DFT results

Within r2SCAN, orthorhombic RhRu$_{2}$Ti$_{3}$As$_{3}$ (space group Amm2, No. 38) is found to have a heat of formation of -0.8 eV/atom.
Within r2SCAN, trigonal EuGeTaO$_{6}$ (space group P312, No. 149) is found to have a theoretical density of 7.37 g/cc, an energy above the lowest-energy combination of other phases of 64 meV atom⁻¹ and an atomisation energy per atom of 6.16 eV/atom.